DFT results

When the reaction BH2OC(CF3)(CHC(CF3)(O))* → hfac* + BH2* on Rh(100) (hfac: hexafluoroacetylacetonate) is calculated with r²SCAN+rVV10//rev-vdW-DF2 (remark: the same calculation in rev-vdW-DF2 missed its lab check; a lower, chelated state may have been missed), the activation barrier from the adsorbed reactant is 0.57 eV.